Simulation summary

Q: What does SevenNet-0 (machine-learned potential) give for Ba2BiSbO6 (C2/m) (1 + 1 superlattice)?
A: The enthalpy of formation is -2.1 eV atom⁻¹.

Task: estimate the HSE06 result for La3OY (Pm-3m, No. 221).
Answer: enthalpy of formation -1.2 eV atom⁻¹

Task: estimate the HSE06 result for AlGaTe3 (Pmm2, No. 25) (2/2 superlattice).
Answer: enthalpy of formation -0.5 eV atom⁻¹

Task: estimate the AM05 result for NiPtZn6 (P4/mmm) (1 + 1 superlattice) (remark: doubtful: it includes the strain energy of another functional's geometry).
Answer: enthalpy of formation -0.3 eV atom⁻¹

Task: estimate the vdW-DF2 result for Li2O2Sr (I41/amd, No. 141).
Answer: enthalpy of formation -2.4 eV atom⁻¹

Q: What does PBEsol give for CaLaSeTe (P4mm, No. 99) (4/4 superlattice)?
A: The enthalpy of formation is -1.8 eV atom⁻¹.

Task: estimate the PET-OMat-S (machine-learned potential) result for AgBPt (P-6m2, No. 187) (2/2 superlattice).
Answer: enthalpy of formation 0.3 eV atom⁻¹

Task: estimate the r2SCAN result for Bi2NiRhSr (P4/nmm, No. 129).
Answer: enthalpy of formation -0.4 eV atom⁻¹

Q: What does WC give for Cs2Tl2NiPdSe4 (Pmm2) (1 + 1 superlattice) (remark: doubtful: it includes the strain energy of another functional's geometry)?
A: The enthalpy of formation is -0.5 eV atom⁻¹.

Q: What does vdW-DF-C09 give for LaAlTeSe (Pm) (1 + 1 superlattice)?
A: The enthalpy of formation is -1.2 eV atom⁻¹.

Q: What does SevenNet-0 (machine-learned potential) give for CdZn2BiSb (P3m1) (3 + 3 superlattice)?
A: The enthalpy of formation is 0.0 eV atom⁻¹.

Task: estimate the LDA result for ordered IrSnSe0.5S0.5 (Pc, No. 7) (2/2 superlattice) (remark: doubtful: it includes the strain energy of another functional's geometry).
Answer: enthalpy of formation -0.5 eV atom⁻¹